{"formula": "HfO2(-111) (monoclinic, hydroxylated, 2.3 terminal OH nm⁻² + 2.3 bridging OH nm⁻²)", "case": "surface Hf atom (bonded to 6 O, and to N of the adsorbate; 1.5 Å below the adsorbate-free surface's top heavy atom) beside the adsorbed product of the step O-W(NtBu)2(NMe2)* + H2O → O-W(NtBu)2(OH)* + HNMe2 (earlier: W(NtBu)2(NMe2)2 binds at O-H and loses NMe2 as HNMe2), adsorbed at an areal density of 0.76/nm²", "xc": "r2SCAN ΔSCF on r2SCAN+rVV10 geometries", "remark": "its lab check passed, but had no case like this; its calibration, in a metal, may not carry over; the product may have lower forms; less sure for a transition metal in a compound", "Hf 4f7/2 BE (vs. E_vac of the adsorbate-free surface, one-point calibration to experiment) [eV]": 21.55}